Computed values

reaction MoO2(acac)2* → MoO2(acac)* + acac* on Mo(110) precovered with 9.1 NH per nm², 1.75 nm² cell, acac: acetylacetonate by optB88-vdW//rev-vdW-DF2 (remark: the same calculation in rev-vdW-DF2 missed its lab check on clean surfaces' barriers; the layer has a lower arrangement that the search missed; the barrier may be too high, as the path starts above the reactants' lowest state; the layer rearranges into a higher form than its reference, and a lower one may exist; any barrier to entering the layer is left out; only an estimate, as no saddle converged) => energy of the transition state relative to the gas-phase reactant -2.42 eV
GaN(101̄0) surface with every top-layer Ga capped by one NH₂ and every top-layer N capped by one H, reaction NH2* + H2S → SH* + NH3 (surface group's replacement), A = 0.99 nm² per surface cell by HSE06-D3(BJ)//r²SCAN+rVV10 (remark: not checked against measurements; a higher saddle may lie on the way; the saddle covers only a later part of the step; the saddle covers only part of the step) => reverse barrier (from the adsorbed products) 1.32 eV
AlN(101̄0) slab with each top Al terminated by a single NH₂ and each top N by a single H, surface N atom (bonded to 3 Al, and to Al of the adsorbate; 1.7 Å below the adsorbate-free surface's top heavy atom) beside the adsorbed product of the step N-AlMe2* + N2H4 → N-AlMe(NHNH2)* + CH4 (earlier: AlMe3 monomer binds at N-H and loses Me as CH4), surface concentration Γ = 1.08 nm⁻² by PBEsol ΔSCF on r²SCAN+rVV10 geometries (remark: its lab check passed, but had no case like this; the product may have lower forms) => core-level N 1s binding energy (from the vacuum level of the adsorbate-free surface, calibrated to one measured line) 401.01 eV, core-level N 1s binding-energy shift (relative to the substrate's own line) 0.06 eV
amorphous phase of In-Ga-Zn-O with 1:1:2 cation stoichiometry, H atom (neighbours Zn at 1.60 Å (which has 3 O), Zn at 1.75 Å (4 O); nearest O at 2.58 and 2.63 Å) at an O vacancy holding one H (charge -1; as H on metal; the missing O was bonded to 1 Ga and 2 Zn; nearest metals Zn at 1.6 Å, Ga at 1.7 Å, Zn at 2.1 Å, Zn at 3.2 Å and Ga at 3.3 Å) by LAK on r²SCAN geometries (remark: such values missed their lab check, which had only other elements; a learned potential made the glass; it may ionize in a larger cell; metals trap two of the electrons, and in HSE06 such forms are almost never as stable as charge +1) => quadrupole coupling C_Q of ²H 0.079 MHz, field-gradient asymmetry η 0.21
4H-silicon carbide [P6₃mc], As_Si–P_Si center, 4H polytype, charge 0, on the Si site with 4 C at 1.88 to 1.89 Å and the Si site with 4 C at 1.89 to 1.90 Å, atom: C with 1 P at 1.67 Å and 2 Si at 1.83 Å, 1.7 Å from the defect by r²SCAN ΔSCF (remark: such values missed their lab check) => core-level C 1s binding-energy shift (relative to the same site in the perfect crystal) -0.96 eV, core-level C 1s binding-energy shift (relative to the mean over C's sites in the perfect crystal) -0.99 eV, initial-state part of the C 1s shift (relative to the same site in the perfect crystal) -0.47 eV, final-state (screening) part of the C 1s shift (relative to the same site in the perfect crystal) -0.49 eV
C-type dysprosium oxide, point defect Agᵢ by r2SCAN => distance from the Ag atom to its nearest neighbour, O (charge +3) 2.23 Å, distance from the Ag atom to its nearest neighbour, O (charge +2) 2.23 Å
bare monoclinic HfO2(-111), reaction N2H4 → NHNH2* + H* (dissociative adsorption), 1.31 nm² cell by HSE06-D3(BJ)//r²SCAN+rVV10 (remark: r2SCAN+rVV10 missed its lab check on barriers; a higher saddle may lie on the way) => activation barrier (from the adsorbed state) 0.77 eV, transition-state energy (relative to the separated reactants) -1.21 eV, reverse barrier 0.01 eV
In–O bond cleavage in In(OH)₂(H₂O)-OIn(OH)₂(H₂O) (In₂O₃ cluster model) by two HF molecules in aqueous solution, etchant conc. 1 M, its parts pre-associated, 3 added explicit waters, alternate to the lowest path located, metal takes up the entering group first by PBE0-D3(BJ)/SMD//B3LYP-D4 (remark: this method missed its lab check; the metal has fewer neighbors than in many solids, so may react far more easily than its film; the metal may hold too few waters; ωB97M-V's barriers on metals are below measured ones; forms with a further bridge, which can be much lower, were left out) => Gibbs energy barrier at 25 °C (largest rise from the reactants or any minimum reached first) 47.6 kJ/mol
bilayer of PtSSe (S-Pt-Se from the bottom) in AbC BcA stacking, atomic planes listed from the bottom, A/B/C for anions and a/b/c for cations by LDA (remark: not checked against measurements) => valence band maximum relative to the vacuum above -5.123 eV, conduction band minimum relative to the vacuum above -4.383 eV
Zr-doped InGaZnO₄ (R3m, 4% of In sites, 4.9×10²⁰ cm⁻³), non-SOC calculation, crystal with distinct Ga and Zn layers, ordered array of charge-neutral dopants, undoped lattice constants from r2SCAN by TASK on r²SCAN geometries (remark: not checked against measurements) => number of free electrons per dopant 1
α-alumina, Ga_Al–V_O center, overall spin moment 0 μB when the defect charge is 0, 1 μB when it is -1 by HISS => mass-weighted displacement ΔQ between the charge states (0/-1) 3.01 amu^½ Å, largest displacement of an atom between the charge states (0/-1) 0.29 Å
an intermediate of the gas-phase ligand exchange WH3F3 + AlH3 → WH4F2 + AlH2F, singlet, with both the old and the new bonds by ωB97X-D3(BJ) => W-F distance (bond that the reaction breaks) 2.16 Å, W-F Mayer bond order (bond that the reaction breaks) 0.30, Al-H distance (bond that the reaction breaks) 1.75 Å, Al-H Mayer bond order (bond that the reaction breaks) 0.47, W-H distance (bond that the reaction forms) 1.93 Å, W-H Mayer bond order (bond that the reaction forms) 0.39
lone Fe adatom on stepped Rh(111) at the B step (triangular microfacet) by transition-state theory on PBEsol (remark: the same calculation in r2SCAN+rVV10 missed its lab check on barriers; the prefactor is assumed, and may be tenfold off) => rate per path of descending the step by exchange (25 °C) 480000 s⁻¹, rate per path of descending the step by exchange (100 °C) 1.1e+07 s⁻¹, rate per path of descending the step by exchange (250 °C) 3.9e+08 s⁻¹, rate per path of descending the step by exchange (400 °C) 2.8e+09 s⁻¹
aqueous etch step in which water, assisted by NH₃, cleaves the Si-Si bond of the Si cluster model Si(SiH₃)₃-SiH₃, with 3 extra explicit water molecules and 1 M etchant, via an associative route by PBE0-D3(BJ)/SMD//B3LYP-D4 (remark: this method missed its lab check) => Gibbs energy barrier at 25 °C (largest rise from the reactants or any minimum reached first) 106.6 kJ/mol, log10 of the Eyring rate per bond in s⁻¹ (25 °C, 1 mol/L of etchant) -5.9
amorphous oxide of In and Ga in the atomic ratio 1:1, O atom (neighbours In at 2.04 Å (which has 5 O), In at 2.05 Å (6 O), In at 2.16 Å (5 O)), quenched, defect-free, sample ID 6, 1 eV broadening applied, energy calibrant: measured ZnO peak by r²SCAN with half a core hole (remark: not checked against measurements; a learned potential made the glass) => peak cross-section of the O K-edge absorption (1st of 4 peaks) 1.18 Mb, peak cross-section of the O K-edge absorption (2nd of 4 peaks) 0.90 Mb, peak cross-section of the O K-edge absorption (3rd of 4 peaks) 0.69 Mb, peak cross-section of the O K-edge absorption (4th of 4 peaks) 0.57 Mb
O atom on hexafluoroacetylacetonate-precovered Ru(0001), 1.3 hfac per nm², 1.59 nm² cell, hfac: hexafluoroacetylacetonate by optB88-vdW//rev-vdW-DF2 (remark: the same calculation in rev-vdW-DF2 missed its lab check on clean surfaces) => formation energy (against H2O(g) and H2(g)) -0.76 eV